Calculated properties

non-crystalline In–Ga–Zn oxide with [In]:[Ga]:[Zn] = 4:2:3, O atom (bonded to 1 In, 2 Ga and 1 Zn at 1.91 to 2.31 Å), defect-free, melt-quenched sample 3 | r²SCAN with semicore states (remark: such values missed their lab check; a learned potential made the glass; the sign means little, as η is near 1) | ¹⁷O C_Q 2.12 MHz
amorphous In-Ga-Zn oxide (In:Ga:Zn = 5:1:6), O atom (bonded to 3 In and 1 Zn; 2.91 Å from the defect) at an O vacancy (charge 0; the missing O was bonded to 2 In and 2 Zn; nearest metals Zn at 2.1 Å, In at 2.3 Å, Zn at 2.3 Å, In at 2.5 Å and Zn at 2.9 Å) | DFT (r2SCAN) (remark: such values missed their lab check; a learned potential made the glass; it may ionize in a larger cell) | ¹⁷O C_Q -2.09 MHz | electric field gradient asymmetry parameter 0.84
amorphous-phase InGaZnO4, O atom (bonded to 2 In and 2 Ga at 1.88 to 2.63 Å), defect-free, melt-quenched sample 7 | r²SCAN with semicore states (remark: such values missed their lab check; a learned potential made the glass) | ¹⁷O C_Q -2.97 MHz
amorphous In-Ga-Zn oxide (In:Ga:Zn = 2:1:1), O atom (bonded to 2 In and 1 Ga; 3.04 Å from the defect) at an O vacancy (charge 0; the missing O was bonded to 3 In and 1 Zn; nearest metals Zn at 1.7 Å, In at 1.8 Å, In at 2.2 Å, In at 2.6 Å and Zn at 3.5 Å) | LAK on r²SCAN geometries (remark: such values missed their lab check; a learned potential made the glass) | ¹⁷O C_Q 3.96 MHz
amorphous indium gallium oxide with an atomic In:Ga ratio of 1:1, O atom (bonded to 1 In and 2 Ga; to 2 In and 2 Ga without the defect; 2.47 Å from the defect) at an O vacancy holding two H (charge 0; as two H on metals; the missing O was bonded to 1 In and 2 Ga; nearest metals Ga at 1.8 Å, In at 2.1 Å, Ga at 2.9 Å, Ga at 3.0 Å and Ga at 3.3 Å) | HSE06 on r²SCAN geometries (remark: such values missed their lab check; a learned potential made the glass; includes a lasting rearrangement of the glass) | ¹⁷O C_Q 5.44 MHz
amorphous In-Ga oxide (In:Ga = 1:2), O atom (bonded to 1 In and 2 Ga; 2.75 Å from the defect) at an O vacancy holding one H (charge -1; as H on metal; the missing O was bonded to 4 Ga; nearest metals Ga at 1.7 Å, Ga at 2.0 Å, Ga at 2.2 Å, Ga at 2.2 Å and Ga at 3.3 Å) | LAK on r²SCAN geometries (remark: such values missed their lab check; a learned potential made the glass; it may ionize in a larger cell; metals trap two of the electrons, and in HSE06 such forms are almost never as stable as charge +1) | ¹⁷O C_Q 4.66 MHz
non-crystalline In–Ga–Zn oxide with [In]:[Ga]:[Zn] = 1:3:6, O atom (bonded to 1 In and 3 Zn; 1.89 Å from the defect) at an O vacancy holding one H (charge -1; as H on metal; the missing O was bonded to 1 In and 2 Zn; nearest metals Zn at 1.8 Å, In at 2.1 Å, Zn at 2.8 Å, Zn at 2.8 Å and Zn at 3.0 Å) | LAK on r²SCAN geometries (remark: such values missed their lab check; a learned potential made the glass; it may ionize in a larger cell; metals trap two of the electrons, and in HSE06 such forms are almost never as stable as charge +1) | ¹⁷O C_Q -1.78 MHz
amorphous-phase Ga2O3, O atom (bonded to 3 Ga; 2.60 Å from the defect) at an O vacancy holding two H (charge 0; as two H on metals; the missing O was bonded to 3 Ga; nearest metals Ga at 1.8 Å, Ga at 1.8 Å, Ga at 2.5 Å, Ga at 3.1 Å and Ga at 3.5 Å) | DFT (r2SCAN) (remark: such values missed their lab check; a learned potential made the glass) | ¹⁷O C_Q 6.43 MHz | electric field gradient asymmetry parameter 0.34
amorphous-phase In2O3, O atom (bonded to 4 In; 2.67 Å from the defect) at an O vacancy holding two H (charge 0; as two H on metals; the missing O was bonded to 4 In; nearest metals In at 1.8 Å, In at 2.4 Å, In at 2.5 Å, In at 3.1 Å and In at 3.7 Å) | DFT (r2SCAN) (remark: such values missed their lab check; a learned potential made the glass) | ¹⁷O C_Q 3.90 MHz | electric field gradient asymmetry parameter 0.17
non-crystalline In–Ga–Zn oxide with [In]:[Ga]:[Zn] = 1:1:4, O atom (neighbours Zn at 1.90 Å (which has 3 O), Ga at 1.93 Å (5 O), In at 2.16 Å (4 O); 2.15 Å from the defect) at an O vacancy (charge +2; the missing O was bonded to 1 In and 3 Zn; nearest metals In at 1.6 Å, Zn at 2.5 Å, Zn at 2.5 Å, Zn at 2.7 Å and Ga at 3.0 Å) | HSE06 on r²SCAN geometries (remark: such values missed their lab check; a learned potential made the glass) | ¹⁷O C_Q 5.96 MHz | electric field gradient asymmetry parameter 0.65
non-crystalline In–Ga–Zn oxide with [In]:[Ga]:[Zn] = 1:1:2, O atom (bonded to 1 In, 1 Ga and 2 Zn; 3.75 Å from the defect) at an O vacancy (charge +2; the missing O was bonded to 2 In and 1 Ga; nearest metals In at 2.2 Å, Ga at 2.5 Å, In at 2.5 Å, Zn at 3.4 Å and In at 3.9 Å) | DFT (r2SCAN) (remark: such values missed their lab check; a learned potential made the glass; includes a lasting rearrangement of the glass) | ¹⁷O C_Q -2.05 MHz | electric field gradient asymmetry parameter 0.81
amorphous In-Ga-Zn oxide (In:Ga:Zn = 3:1:2), O atom (bonded to 1 In, 1 Ga and 2 Zn at 1.90 to 2.15 Å), defect-free, quenched sample 6 | LAK on r²SCAN geometries (remark: such values missed their lab check; a learned potential made the glass) | ¹⁷O C_Q -2.07 MHz
amorphous In-Ga-Zn oxide (In:Ga:Zn = 4:1:1), O atom (bonded to 3 In at 2.08 to 2.13 Å), defect-free, quenched sample 3 | LAK on r²SCAN geometries (remark: such values missed their lab check; a learned potential made the glass) | ¹⁷O C_Q 4.97 MHz
non-crystalline In–Ga–Zn oxide with [In]:[Ga]:[Zn] = 2:3:1, O atom (bonded to 2 In, 1 Ga and 1 Zn; 2.88 Å from the defect) at interstitial H (charge -1; as a hydroxyl; nearest metals Ga at 2.4 Å, In at 2.6 Å, Ga at 2.6 Å, In at 3.0 Å and Zn at 3.1 Å) | HSE06 on r²SCAN geometries (remark: such values missed their lab check; a learned potential made the glass; metals trap two of the electrons, and in HSE06 such forms are almost never as stable as charge +1) | ¹⁷O C_Q 2.26 MHz
amorphous In-Ga-Zn oxide (In:Ga:Zn = 2:2:1), O atom (bonded to 1 In, 1 Ga and 1 Zn; 1.94 Å from the defect) at interstitial H (charge -1; as a hydroxyl; nearest metals Ga at 2.4 Å, Zn at 2.4 Å, Ga at 2.6 Å, In at 2.8 Å and Zn at 2.9 Å) | HSE06 on r²SCAN geometries (remark: such values missed their lab check; a learned potential made the glass; it may ionize in a larger cell; metals trap two of the electrons, and in HSE06 such forms are almost never as stable as charge +1) | ¹⁷O C_Q 4.43 MHz
amorphous indium zinc oxide with an atomic In:Zn ratio of 1:3, O atom (bonded to 1 In and 3 Zn; 3.69 Å from the defect) at interstitial H (charge -1; as H on metal; nearest metals Zn at 1.7 Å, Zn at 1.8 Å, Zn at 2.5 Å, Zn at 2.6 Å and Zn at 3.0 Å) | DFT (r2SCAN) (remark: such values missed their lab check; a learned potential made the glass; usually not the lowest form at this charge; includes a lasting rearrangement of the glass; the sign means little, as η is near 1) | ¹⁷O C_Q 1.35 MHz | electric field gradient asymmetry parameter 0.93
non-crystalline In–Ga–Zn oxide with [In]:[Ga]:[Zn] = 1:2:1, O atom (bonded to 2 In and 1 Zn; 3.51 Å from the defect) at interstitial H (charge +1; as a hydroxyl; nearest metals Ga at 2.3 Å, Zn at 2.4 Å, Ga at 2.5 Å, Zn at 2.7 Å and Ga at 2.9 Å) | LAK on r²SCAN geometries (remark: such values missed their lab check; a learned potential made the glass) | ¹⁷O C_Q 2.96 MHz
non-crystalline In–Ga–Zn oxide with [In]:[Ga]:[Zn] = 3:1:1, O atom (bonded to 3 In; to 4 In without the defect; 3.22 Å from the defect) at an O vacancy holding one H (charge +1; as H on metal; the missing O was bonded to 3 In and 1 Ga; nearest metals Ga at 2.0 Å, In at 2.3 Å, In at 2.4 Å, In at 2.5 Å and In at 2.9 Å) | DFT (r2SCAN) (remark: such values missed their lab check; a learned potential made the glass) | ¹⁷O C_Q -3.83 MHz | electric field gradient asymmetry parameter 0.68
non-crystalline In–Ga–Zn oxide with [In]:[Ga]:[Zn] = 2:1:2, O atom (bonded to 2 In and 1 Ga; 3.63 Å from the defect) at interstitial H (charge +1; as a hydroxyl; nearest metals Zn at 2.5 Å, Zn at 2.6 Å, In at 2.8 Å, Zn at 2.9 Å and Zn at 3.0 Å) | LAK on r²SCAN geometries (remark: such values missed their lab check; a learned potential made the glass) | ¹⁷O C_Q 4.96 MHz
amorphous indium gallium oxide with an atomic In:Ga ratio of 1:5, O atom (bonded to 2 In and 2 Ga; 2.88 Å from the defect) at an O vacancy holding one H (charge -1; as H on metal; the missing O was bonded to 1 In and 2 Ga; nearest metals Ga at 1.9 Å, In at 2.0 Å, Ga at 2.4 Å, Ga at 3.4 Å and Ga at 3.6 Å) | LAK on r²SCAN geometries (remark: such values missed their lab check; a learned potential made the glass; metals trap two of the electrons, and in HSE06 such forms are almost never as stable as charge +1) | ¹⁷O C_Q -2.43 MHz
non-crystalline In–Ga–Zn oxide with [In]:[Ga]:[Zn] = 2:1:3, O atom (bonded to 3 In and 1 Zn; 3.89 Å from the defect) at an O vacancy holding two H (charge 0; as two H on metals; the missing O was bonded to 1 In and 2 Zn; nearest metals Zn at 2.2 Å, In at 2.2 Å, Zn at 2.4 Å, In at 2.9 Å and Zn at 3.2 Å) | LAK on r²SCAN geometries (remark: such values missed their lab check; a learned potential made the glass; the sign means little, as η is near 1) | ¹⁷O C_Q 2.40 MHz
amorphous indium zinc oxide with an atomic In:Zn ratio of 1:1, O atom (bonded to 2 In and 2 Zn; 3.06 Å from the defect) at an O vacancy (charge +2; the missing O was bonded to 4 In; nearest metals In at 2.1 Å, In at 2.3 Å, In at 2.3 Å, In at 2.6 Å and Zn at 3.0 Å) | HSE06 on r²SCAN geometries (remark: such values missed their lab check; a learned potential made the glass) | ¹⁷O C_Q 3.21 MHz